DFT results

Calculations on monoclinic La2YRu3Si6 in C2/m, monoclinic with r²SCAN yield a mean interatomic distance between ruthenium and its 6 nearest neighbouring atoms of 2.436 Å.